DFT results

Q: What does r2SCAN give for copper(II) selenide [F-43m, no. 216]?
A: The density of states within about 0.2 eV of the Fermi level is 0.793 states/eV per atom, the mean Fermi velocity is 5.360 10⁵ m/s, the shear modulus (Hill average) is 11.96 GPa, the Young's modulus (Hill average) is 34.12 GPa, the elastic constant C11 is 85.73 GPa and the elastic constant C12 is 73.80 GPa.

Q: What does PBEsol give for NbSnO4 [Cmmm, no. 65] (under an applied pressure of 9 GPa)?
A: The density of states within about 0.2 eV of the Fermi level is 0.262 states/eV per atom.

Q: What does LDA (VWN) give for B19 WIr [Pmma, no. 51] (+2.25% [001]/[010] shear strain)?
A: The density of states within about 0.2 eV of the Fermi level is 0.626 states/eV per atom and the mean Fermi velocity is 5.745 10⁵ m/s.

Task: estimate the r2SCAN result for YGe3 [Cmcm, no. 63].
Answer: density of states within about 0.2 eV of the Fermi level 0.292 states/eV per atom

Task: estimate the r2SCAN result for PtTe2 [P-3m1].
Answer: density of states within about 0.2 eV of the Fermi level 0.391 states/eV per atom

Q: What does AM05 give for TiVCSi [R3m] (on the lattice of ZrVCSi)?
A: The density of states within about 0.2 eV of the Fermi level is 0.941 states/eV per atom and the mean Fermi velocity is 2.535 10⁵ m/s.

Task: estimate the r2SCAN result for MnFeNi6 [P4/mmm].
Answer: density of states within about 0.2 eV of the Fermi level 0.493 states/eV per atom, spin polarisation near the Fermi level -46.46 % and largest spin moment on one atom 3.754 μB

Q: What does r2SCAN give for Pt2GeSi [P21/m] (+0.5% biaxial strain in the (001) plane)?
A: The density of states within about 0.2 eV of the Fermi level is 0.228 states/eV per atom.